Computed values

Ni<sub>4</sub>Cu<sub>5</sub> (space group I4/mmm), (100) slab, 11.2 Å thick film / r²SCAN / DOS within ~0.2 eV of E<sub>F</sub>: 0.680 states/eV per atom / spin polarisation of the electronic states near the Fermi level: -46.26 % / maximum site-projected spin moment: 0.880 Bohr magnetons
CdF2 (space group P42/mnm), (110) surface, 18.1 Å film / HSEsol+SOC / EA: 5.05 eV; vs experiment: CdF2 (fluorite, Fm-3m): electron affinity = 4 eV (single crystal, photoemission yield)
Rh3BSn (space group I4/mcm), (100) surface, 11.4 Å film / HSE06 / electron work function: 4.35 eV
CoCu (space group P4/nmm), (100) slab, 3.6 Å thick film / PBEsol / electron work function: 4.87 eV